| Compound | Symmetry | System | Method | Remark | Result |
|---|---|---|---|---|---|
| AgPd7 | C2/m | - | PBEsol | - | density of states within about 0.4 eV of the Fermi level 1.530 states/eV per atom; energy of mixing from Ag and Pd in the P63/mmc structure -10.25 meV/atom |
| AuPd8Sn6 | R-3 | neutral Pd self-interstitial (Pd_i), 30-atom cell, from the pure elements | OFR2 | doubtful: it includes the strain energy of another functional's geometry | formation energy -0.74 eV |
| Au5Zn2 | C2/c | (001) surface plane, 11.0 Å film | vdW-DF2 | - | density of states within about 0.2 eV of the Fermi level 0.284 states/eV per atom |
| Sb4Se3 | C2/m | - | vdW-DF2 | - | density of states within about 0.4 eV of the Fermi level 0.124 states/eV per atom |
| Ni5Pt4 | C2/m | - | PBEsol | - | bulk modulus 247 GPa |
| AsO4Pd | I41md | Sn dopant on an As site (Sn_As), 1 in 6 | HSE06 | - | density of states within about 0.4 eV of the Fermi level 0.174 states/eV per atom |
| Fe3Pt | I4/mmm | (100) surface, 9.1 Å film | r²SCAN | - | net magnetic moment 2.39 μB per atom |
| ordered Hg0.4Zn0.6Te | R3m | (11-20) surface plane, 8.8 Å film | PBEsol | - | computed smallest direct gap 1.194 eV |